Calculated properties

formula, space group, system, functional, result
Co4Si, I4/m, "(110) surface, ending in half a plane of Si over Co", r²SCAN, surface energy 2.3 J/m²
LaPtSn, P-62m, "La migration by the vacancy mechanism, path: the easiest that leads in all three directions", r2SCAN on a learned potential's paths, migration barrier in all three directions 3.01 eV